r2SCAN+rVV10 predicts that the reaction Ru(chd)(CO)3 → Ru(chd)(CO)2* + CO (Ru(chd)(CO)3 = tricarbonyl(1,3-cyclohexadiene)ruthenium) at a full inhibitor layer of (dimethylamino)trimethylsilane (bound by SiMe3(NMe2) + H* → SiC3H9* + C2H7N; 0.7 per nm²) on methylated amorphous SiO2 (a model of SiOCH), with 2.8 Si-CH3 and 1.4 OH per nm² (1.45 nm² cell) (remark: not checked against measurements; one patch of a glass that a learned potential made; the slab may have a lower form) has an energy of the transition state with respect to the separated reactants of 1.06 eV, an activation barrier relative to the adsorbed state of 1.71 eV and an inhibitor-induced shift in transition-state energy (inhibited minus uninhibited surface, each at its best site) of 0.14 eV. scalar-relativistic LDA gives an isolated pair of neutral He and Mg atoms (lowest electronic state found, relative to the separate atoms) (remark: not checked against measurements) a pair potential V(r) at r = 0.6 Å of 62.37 eV, a pair potential V(r) at r = 0.7 Å of 39.78 eV, a pair potential V(r) at r = 0.8 Å of 25.34 eV, a pair potential V(r) at r = 0.9 Å of 16.27 eV, a pair potential V(r) at r = 1 Å of 10.60 eV and a pair potential V(r) at r = 1.1 Å of 7.058 eV. r2SCAN-D4/SMD//B3LYP-D4 gives Si–O scission by 2 HF(aq) in the Si(OH)₂F-OSiH₃ cluster representing SiO₂ (associative reaction path, 1 M etchant as a preformed complex, 3 added explicit waters) (remark: this method missed its lab check) a ΔG‡ at 25 °C (maximum rise in G from the reactants or any prior minimum) of 40.0 kJ mol⁻¹ and a lg(k/s⁻¹) per bond from Eyring theory at 25 °C and c(preassociated etchant) = 1 mol/L of 5.8. RPBE on rescaled r2SCAN geometries gives a free-standing 0.84 nm thick (110) film of RuAl (Pm-3m) (4 atomic layers) (remark: this method missed its lab check on elements' work functions) a work function of 4.56 eV. harmonic transition-state theory on optB88-vdW//rev-vdW-DF2 gives the bond scission of adsorbed CH₃CH(CH₂)OH that gives CH₃C(CH₂)OH* and H* on rhodium (111) (remark: the same calculation in rev-vdW-DF2 missed its lab check on barriers) a log10(k_1/s⁻¹), forward step, T = 200 °C of 7.7, a log10(k_1/s⁻¹), forward step, T = 300 °C of 8.7, a log10(k_1/s⁻¹), forward step, T = 400 °C of 9.4 and a log10 of the reverse rate coefficient in s⁻¹ per surface site at 300 °C, for unit coverages of the reacting species of 5.6. HISS + transition-state theory with a kT/h prefactor gives a trivalent silicon defect (neighbors: 2 Ge + 1 Si) near the interface of Si-lattice-matched strained Si₀.₇₅Ge₀.₂₅(001) with a HfO₂-on-SiO₂ dielectric (0.6 Å into the Si0.75Ge0.25 from interface 4, the lower (001) face of Si0.75Ge0.25 against SiO2, total charge 0, reaction: Si-H + H′2 → Si-H′ + HH′) (remark: one path at one site in one model; more than one step, with one saddle converged; the same calculation in HSE06 missed its lab check) a log10(k_f/s⁻¹) with zero-point energy correction at 125 °C of -25.7, a log10(k_f/s⁻¹) with zero-point energy correction at 400 °C of -9.7, a log10 of the ZPE-corrected reverse rate constant in s⁻¹ at 125 °C of -25.7 and a log10 of the ZPE-corrected reverse rate constant in s⁻¹ at 400 °C of -9.7. r2SCAN-D4//ωB97X-D3(BJ) gives the gas-phase addition RuO4 + NH3 → RuO2(NH2O)(OH) (remark: not checked against measurements) a molar reaction enthalpy Δ_rH at T = 298 K of 36.2 kJ mol⁻¹. transition-state theory on r2SCAN+rVV10 gives the reaction Mo(CO)6 → Mo(CO)5* + CO at a full inhibitor layer of 2,2,6,6-tetramethyl-3,5-heptanedione (enol) (bound by Hthd + NH2* → C11H19O2* + NH3; 1.7 per nm²) on a-Si₃N₄ with an areal density of 4.3 per nm² for NH₂ and 4.3 per nm² for NH (10 Pa gas pressure, 1.16 nm² cell) (remark: not checked against measurements; from a constrained structure, not a true saddle; its edge-sharing tetrahedra may be unusually reactive; one patch of a glass that a learned potential made; the final products' energy is unknown; the slab has a lower form; with estimated vibrations) a lg(r_net / s⁻¹) per site, competing pathways excluded, T = 150 °C of -61.9, a lg(r_net / s⁻¹) per site, competing pathways excluded, T = 250 °C of -50.2 and a lg(r_net / s⁻¹) per site, competing pathways excluded, T = 350 °C of -42.1.